{"compound": "bare Ge(100) in the p(2×2) buckled-dimer reconstruction", "system": "surface Ge atom (bonded to 3 Ge, and to N of the adsorbate; 0.5 Å below the adsorbate-free surface's top heavy atom) beside intact adsorbed NMe3, areal coverage of 0.78 per square nanometer", "method": "r2SCAN on r2SCAN+rVV10 geometries", "ground-state q_Bader(Ge) [e]": 0.26, "Bader charge on Ge in the core-hole state, including the charge of the hole [e]": 0.05}